SnCa (Cmcm, orthorhombic), uniaxial [001] strain of +2% | WC | density of states within about 0.2 eV of the Fermi level: 0.495 states/eV per atom | energy relative to the unstrained cell: 2.512 meV/atom | uniaxial stress, positive in tension: 1.249 GPa
austenite (Fe) | PBE (remark: not the ground state) | density of states within about 0.2 eV of the Fermi level: 1.478 states/eV per atom | mean Fermi velocity: 3.755 10⁵ m/s | spin polarisation near the Fermi level: 15.24 % | shear modulus (Hill average): 139.2 GPa | Young's modulus (Hill average): 342.2 GPa | largest spin moment on one atom: 1.039 μB [experimental value: Young's modulus 120 GPa (austenite (fcc), 1185 K, dynamic technique), ordered moment 0.7 μB (fcc, for Fe, metastable fcc phase); Fe (α, bcc, Im-3m): shear modulus 84 GPa]
WPtS4 (P2/m), on the lattice of WPtSe4 | rVV10 | density of states within about 0.2 eV of the Fermi level: 0.514 states/eV per atom
HfGe3Se6S2, freestanding sheet | r2SCAN | density of states within about 0.2 eV of the Fermi level: 0.194 states/eV per atom
Si4C3Ge (Cm), -3% uniaxial strain along [100] | PBE | density of states within about 0.2 eV of the Fermi level: 0.123 states/eV per atom | energy relative to the unstrained cell: 10.48 meV/atom | uniaxial stress, positive in tension: -8.575 GPa
Mg2Bi (P6/mmm) | r2SCAN (remark: doubtful) | density of states within about 0.2 eV of the Fermi level: 0.493 states/eV per atom
W3V (Cmmm, orthorhombic), (010) in-plane biaxial strain of +2.4% | PBEsol | density of states within about 0.2 eV of the Fermi level: 0.476 states/eV per atom | mean Fermi velocity: 6.055 10⁵ m/s | energy relative to the unstrained cell: 22.69 meV/atom | mean in-plane stress, positive in tension: 9.883 GPa
VNbTaN3 (P-6, hexagonal), (0001) in-plane biaxial strain of -3% | revTPSS (remark: doubtful: the k-mesh, or the interpolation on it, may be too coarse) | density of states within about 0.2 eV of the Fermi level: 0.202 states/eV per atom
CuNi3Co4 (Pmmm, orthorhombic), under 4 GPa pressure | AM05 | density of states within about 0.2 eV of the Fermi level: 1.175 states/eV per atom | spin polarisation near the Fermi level: -71.30 % | largest spin moment on one atom: 1.590 μB
Cu3Mo (P-6m2, hexagonal) | PBEsol | density of states within about 0.2 eV of the Fermi level: 0.639 states/eV per atom | mean Fermi velocity: 5.200 10⁵ m/s
Ga2PbTe4 (I-4m2, tetragonal), under 3 GPa pressure | revPBE | density of states within about 0.2 eV of the Fermi level: 0.609 states/eV per atom
Al3Cu4Ru3 (Pm, monoclinic), under 10 GPa pressure | vdW-DF-cx | density of states within about 0.2 eV of the Fermi level: 0.528 states/eV per atom
GeSb2S4 (R-3m, rhombohedral) | LDA | density of states within about 0.2 eV of the Fermi level: 0.383 states/eV per atom
BiScNa2Sb (P4/nmm, tetragonal) | r2SCAN | density of states within about 0.2 eV of the Fermi level: 0.830 states/eV per atom
Co6MoTi (P-6m2, hexagonal) | optB86b-vdW | density of states within about 0.2 eV of the Fermi level: 0.959 states/eV per atom
PdIr2 (I4/mmm, tetragonal), (001) in-plane biaxial strain of +1.6% | LDA | density of states within about 0.2 eV of the Fermi level: 1.253 states/eV per atom | mean Fermi velocity: 4.209 10⁵ m/s
PtSnSe4 (P2/m, monoclinic) | rev-vdW-DF2 | density of states within about 0.2 eV of the Fermi level: 0.094 states/eV per atom
GaPb2 (I4/mmm, tetragonal) | SCAN (remark: doubtful) | density of states within about 0.2 eV of the Fermi level: 0.401 states/eV per atom | mean Fermi velocity: 13.25 10⁵ m/s
GaSbP2 (P-4m2, tetragonal) | LDA | density of states within about 0.2 eV of the Fermi level: 0.504 states/eV per atom | mean Fermi velocity: 5.571 10⁵ m/s
Pd2SeTe (P-6m2, hexagonal) | PBE+SOC | density of states within about 0.2 eV of the Fermi level: 0.553 states/eV per atom
Nb2Se5 (P2/m), at 2 GPa | revTPSS | density of states within about 0.2 eV of the Fermi level: 0.599 states/eV per atom
VTi4CN4 (R3m, rhombohedral), uniaxial [0001] strain of +0.5% | r2SCAN | density of states within about 0.2 eV of the Fermi level: 0.460 states/eV per atom
Sn2Cu3Co3 (R-3m, rhombohedral) | LDA | density of states within about 0.2 eV of the Fermi level: 0.881 states/eV per atom | spin polarisation near the Fermi level: -51.42 % | largest spin moment on one atom: 1.371 μB
W (Im-3m) | AM05 | density of states within about 0.2 eV of the Fermi level: 0.461 states/eV per atom | mean Fermi velocity: 8.007 10⁵ m/s
NiCoHfY (Pmc21, orthorhombic), uniaxial [100] strain of +1.6% | PBE | density of states within about 0.2 eV of the Fermi level: 0.755 states/eV per atom | energy relative to the unstrained cell: 0.557 meV/atom | uniaxial stress, positive in tension: 0.811 GPa
CuPdLa2Sb4 (P-4m2, tetragonal), applied [110]–[001] shear of +1.5% | PBEsol | density of states within about 0.2 eV of the Fermi level: 0.438 states/eV per atom | energy relative to the unstrained cell: 0.507 meV/atom | shear stress: 0.447 GPa
MoCrN2 (P-3m1, trigonal) | r2SCAN | density of states within about 0.2 eV of the Fermi level: 0.623 states/eV per atom
CuZnSi2 (Pmn21, orthorhombic) | PBE | density of states within about 0.2 eV of the Fermi level: 0.368 states/eV per atom
CuBa2TeSe6 (I4/m, tetragonal) | AM05 | density of states within about 0.2 eV of the Fermi level: 0.240 states/eV per atom
PbSb (P-6m2) | TPSS | density of states within about 0.2 eV of the Fermi level: 0.559 states/eV per atom | mean Fermi velocity: 10.97 10⁵ m/s
Ni5Sc (P6/mmm, hexagonal), (10-10) in-plane biaxial strain of +1.2% | PBE | density of states within about 0.2 eV of the Fermi level: 1.015 states/eV per atom | spin polarisation near the Fermi level: -32.13 % | largest spin moment on one atom: 0.371 μB | energy relative to the unstrained cell: 3.234 meV/atom | mean in-plane stress, positive in tension: 3.404 GPa
NbTaN (P3m1, trigonal), uniaxial [0001] strain of +1% | PW91 | density of states within about 0.2 eV of the Fermi level: 0.391 states/eV per atom | mean Fermi velocity: 6.296 10⁵ m/s